Computed values

optB88-vdW//rev-vdW-DF2 run on elementary step CH₂C(O)CHCC(CC)CC* + * → CH₂C(O)CHCC(C)CC* + C* on Ru(101̄1) (remark: the same calculation in rev-vdW-DF2 missed its lab check) finished: E_TS − E_IS, with the adsorbed reactant as initial state = 1.05 eV
RPBE//rev-vdW-DF2 run on dissociation step *Al(CH₃)₂I → *Al(CH₃)I + *CH₃ on the (321) facet of Mo (remark: the saddle is mainly another motion than the bond's breaking; a reactant or product has no intact minimum; further bonds break past the saddle; the top lies below the separated reactants or products) finished: E_TS − E_IS, with the adsorbed reactant as initial state = -0.03 eV, transition-state energy referenced to the vapor-phase reactant = -1.75 eV